Computed values

1. amorphous HfO$_{2}$ with 6.7 OH/nm², TiCl4 adsorbed, supercell area 1.19 nm², p$_{gas}$ = 10 Pa: transition-state theory on optB88-vdW//r²SCAN+rVV10 (remark: not checked against measurements; includes a surface proton's move; one patch of a glass that a learned potential made; the adsorbed molecule has a nearly broken bond) log10 of the equilibrium fractional coverage by the intact molecule at 250 °C, ignoring reactions 0.0
2. bare TiN(100) surface, bis(ethylcyclopentadienyl)ruthenium adsorbed on a full inhibitor layer of trimethoxy(phenyl)silane (bound by SiPh(OMe)3 → SiC8H11O2* + CH3O*; 1.1 per nm²), supercell area 1.78 nm², p$_{gas}$ = 10 Pa: transition-state theory on rev-vdW-DF2//r²SCAN+rVV10 (remark: not checked against measurements; with estimated vibrations) log10 of the equilibrium fractional coverage by the intact molecule at 250 °C, ignoring reactions -7.3
3. W (110), bare, MoCl5 adsorbed on a full inhibitor layer of (dimethylamino)trimethylsilane (bound by SiMe3(NMe2) → SiC5H14N* + ½ H2; 2.0 per nm²), supercell area 1.48 nm², p$_{gas}$ = 10 Pa: transition-state theory on optB88-vdW//r²SCAN+rVV10 (remark: not checked against measurements; the inhibitors move aside, over an unknown barrier; with estimated vibrations) log10 of the equilibrium fractional coverage by the intact molecule at 400 °C, ignoring reactions 0.0
4. Cu (111), bare, methoxo(methyl)bis(methylcyclopentadienyl)hafnium adsorbed on a full inhibitor layer of butylphosphonic acid (bound by BuPO3H2 → PC4H10O3* + ½ H2; 5.4 per nm²), supercell area 1.48 nm², p$_{gas}$ = 10 Pa: transition-state theory on r²SCAN+rVV10 (remark: not checked against measurements; with estimated vibrations) log10 of the equilibrium fractional coverage by the intact molecule at 250 °C, ignoring reactions -10.4